Calculated properties

Calculations on MoCl5 adsorbed on bare Ta(110) surface (1.23 nm² cell) with r²SCAN+rVV10 (remark: a lower, reacted state exists) yield a shortest distance from the molecule's Cl to the surface's Ta of 2.59 Å, a maximum Mo-Cl bond elongation upon adsorption of 16 % and a Bader net charge of the adsorbate of -2.70 e.